DFT results

Q: What does B3LYP-D4/C-PCM give for the 2nd TS of Si-O scission in SiO2 wet etching (etchant H3PO4, water solvent, cluster model SiF3-OSi(OH)F2) (3 further explicit waters, etchant at 1 mol/L, associative path; at this point: Si-O forms)?
A: The Si–O distance to the leaving group is 1.678 Å, the imaginary frequency (absolute value) is 44 cm-1, the incipient Si–O bond length is 2.862 Å and the angle between the incoming and leaving groups at the reaction center is 79 degrees.

Task: estimate the r²SCAN+rVV10 result for the reaction Hf(NEtMe)4 → HfC12H32N4(H)* (in which the surface's O-H bond parts, with what it took from the surface in brackets; Hf(NEtMe)4 = tetrakis(ethylmethylamido)hafnium) at a full inhibitor layer of aniline (bound by aniline + OH* → C6H6N* + H2O; 4.2 per nm²) on amorphous HfO2 with 6.7×10¹⁴ OH/cm² (1.19 nm² cell) (remark: not checked against measurements; a surface atom is drawn up, over an unknown barrier; an unconfirmed saddle; one patch of a glass that a learned potential made).
Answer: E_TS relative to the separated reactants 1.23 eV and transition-state energy difference between the inhibited and uninhibited surfaces (inhibited − uninhibited, each at its best site) 2.84 eV